Calculated properties

[r2SCAN-L] RhZrMg (space group Pnma), (001) face, 16.3 Å film (remark: doubtful: it includes the strain energy of another functional's geometry): specific surface energy = 1.81 J m⁻²
[PET-MAD-S 1.6 (machine-learned potential)] Ag2K2GeS4 (space group Fddd), (001) face, 10.4 Å film: specific surface energy = 0.24 J m⁻²
[PBEsol] K3VO4 (space group I-42m), (100) surface, 5.6 Å film: specific surface energy = 0.29 J m⁻²
[MS-PBEl] LaPdZnGe2 (space group I-4m2), (100) surface, 4.2 Å film (remark: doubtful: it includes the strain energy of another functional's geometry): specific surface energy = 1.18 J m⁻²
[PBEsol] NiRu5 (space group R32), (10-10) face, 6.6 Å film: specific surface energy = 3.53 J m⁻²
[MACE-MPA-0 (machine-learned potential)] WV2Si6 (space group C222), (001) face, 19.1 Å film: specific surface energy = 1.86 J m⁻²
[HSE06] Ni7Pt5 (space group C2/m), (001) face, 11.0 Å film (remark: doubtful: it includes the strain energy of another functional's geometry): specific surface energy = 2.06 J m⁻²
[CHGNet 0.3.0 (machine-learned potential)] Pd2MgAs (space group Cmcm), (001) face, 14.4 Å film: specific surface energy = 0.61 J m⁻²
[LDA] InCu2SeS2 (space group Cc), (010) face, 5.8 Å film (remark: doubtful: it includes the strain energy of another functional's geometry): specific surface energy = 0.76 J m⁻²
[HISS] NiRb2Br5 (space group I4mm), (100) face, 7.4 Å film (remark: doubtful: it includes the strain energy of another functional's geometry): specific surface energy = 0.10 J m⁻²
[LAK] alpha-cristobalite aluminium phosphate, (110) face, 5.1 Å film (remark: doubtful: it includes the strain energy of another functional's geometry): specific surface energy = 0.76 J m⁻²
[PBEsol] Ir2Mo (space group Cmcm), (010) face, 14.3 Å film: specific surface energy = 3.58 J m⁻²
[HSE06] Al6Zn2Rh (space group P-62m), (10-10) face, 6.1 Å film (remark: doubtful: it includes the strain energy of another functional's geometry): specific surface energy = 0.90 J m⁻²
[PET-OMat-S (machine-learned potential)] MnNi2Zn (space group I4/mmm), (100) surface, 3.7 Å film: specific surface energy = 1.82 J m⁻²
[HSE06] V4ZnC2S (space group P-6m2), (11-20) surface, 4.5 Å film (remark: doubtful: it includes the strain energy of another functional's geometry): specific surface energy = 2.22 J m⁻²
[HSEsol] Ca4Mg3 (space group R-3), (10-10) surface, 8.6 Å film (remark: doubtful: it includes the strain energy of another functional's geometry): specific surface energy = 0.62 J m⁻²